Simulation summary

* Cd₃MgSeTe₃ (P3m1): HSE06 hybrid DFT calculated lowest direct band-gap energy E_dir 1.438 eV, median optical excitation energy 5.535 eV
* C₆H₁₂AgN₂O₈ (P-1), biaxial ε_∥ = -2.4%, (001) plane: r²SCAN+D3(BJ) volume 8.9 A^3/atom
* InS₃Y (Cmc2₁): HSE06+D3(BJ) calculated bandgap energy 2.88 eV
* Cu₄Mo (I4/m): DFT (PBEsol) average DOS within approximately ±0.2 eV of the Fermi level 0.890 states/eV per atom
* AuCsSe₂Te (C2/c): OFR2 direction-averaged hole mass m_h (harmonic mean) 0.522 m0
* O₅Pb₂Ti₂ (P4/mmm): HSE12s bulk modulus 107 GPa
* AlHfNiPd (P6₃mc): optPBE-vdW reflectance at 589 nm 43.15 %, real part of the complex refractive index at 589 nm 3.413, extinction coefficient κ (λ = 589 nm) 2.131, real part of the complex refractive index at 193 nm 1.545, extinction coefficient κ (λ = 193 nm) 2.090
* PtCd8 (I4/mmm): PET-OMAD-S (machine-learned potential) formation enthalpy -0.08 eV per atom